MgZnTe2 in P-4m2, 3 + 3 superlattice by GGA-PBEsol → calculated electronic band gap 1.60 eV
PbSnSeTe in Amm2, +2% (010) biaxial strain, out-of-plane dimension fixed by HSE12s → calculated electronic band gap 0.37 eV
Zn2Cd2STe3 in C2 by HSE06 → calculated electronic band gap 1.74 eV
In4Ga3P7 in R3m by GW (G0W0 from r²SCAN) → calculated electronic band gap 1.60 eV
Mg2ZnO3 in P4/nmm by AM05 → calculated electronic band gap 2.44 eV
InAl2N3 in Imm2, (001) biaxial strain, ε = +3.6% by revPBE0 → calculated electronic band gap 3.67 eV
LaScGa2 in Cmmm by BLYP → calculated electronic band gap 0.00 eV
SnVS3Se in P3m1, at the lattice parameters of SnTaS3Se by rVV10 → calculated electronic band gap 0.00 eV
Ca2CdIBr5 in Cm, under uniaxial strain of +2.4% in the [010] direction, other dimensions fixed by vdW-DF-C09 → calculated electronic band gap 2.62 eV
GaAl2As3 in I-4m2, [001] axis strained uniaxially by +2% by PBE0 → calculated electronic band gap 2.68 eV
chalcopyrite MgSnAs2 by mBJ → calculated electronic band gap 1.29 eV
AlW4 in I4/m by BLYP → calculated electronic band gap 0.00 eV
AgCdGaSe3 in Cm by HSE06 → calculated electronic band gap 0.83 eV
LaRh2Si2N in I4/mmm by r²SCAN → calculated electronic band gap 0.00 eV
TaV2W3 in Amm2, on the lattice of TaNb2W3 by HSE06 → calculated electronic band gap 0.00 eV
K3Sr3P2Sb in P-62m by HSE06 → calculated electronic band gap 0.91 eV